Computed values

crystal & space group & functional & long-wavelength limit of the optical refractive index n∞ & electronic dielectric constant & refractive index at a wavelength of 589 nm & long-wavelength Δn & double refraction for 589 nm light & Abbe value \\
\hline
tetragonal ordered Cs0.75Rb0.25H & I4/mmm, no. 139 & r²SCAN+rVV10 shifted to the HSE06 gap & 1.68 & 2.83 & 1.74 & 0.002 & 0.001 & 14 \\